Computed values

When an antiparallel bilayer of CdCl2 on HfSe2 sliding from AbC AcB to AbC BaC stacking (sites lettered from the bottom, anions in capitals, strained to a common lattice) is calculated with DFT-LDA (remark: not checked against measurements), the peak interlayer shear stress (out of AbC AcB stacking) is 323 MPa.

When a parallel bilayer of GaSe-type AlSe on GaSe sliding from AbbA BccB to AbbA CaaC stacking (sites lettered from the bottom, anions in capitals, strained to a common lattice) is calculated with DFT-LDA (remark: not checked against measurements), the peak interlayer shear stress (out of AbbA CaaC stacking) is 275 MPa.

We ran optB86b-vdW on a parallel two-layer stack of SnS₂ on HfS₂ during interlayer slip from the AbC AbC state to the AbC BcA state (anion positions in capital letters, lowest plane first, strained to remove the lattice mismatch) (remark: not checked against measurements) and found that its peak interlayer shear stress (out of AbC AbC stacking) is 403 MPa.

When antiparallel bilayer SnS₂ sliding from AbC AcB to AbC BaC stacking (under a normal load of 2 GPa, stacking sequence read from the bottom, uppercase = anion) is calculated with optB86b-vdW (remark: not checked against measurements), the peak interlayer shear stress is 784 MPa.

When antiparallel bilayer HfS₂ sliding from AbC AcB to AbC BaC stacking (under a normal load of 1 GPa, stacking sequence read from the bottom, uppercase = anion) is calculated with rev-vdW-DF2 (remark: not checked against measurements), the peak interlayer shear stress is 367 MPa.

When a parallel bilayer heterostructure with the top MgBr₂ layer translated over the bottom GaSe layer from AbbA BcA to AbbA CaB stacking (anion positions in capital letters, lowest plane first, strained to remove the lattice mismatch) is calculated with DFT-LDA (remark: not checked against measurements), the peak interlayer shear stress (out of AbbA BcA stacking) is 225 MPa.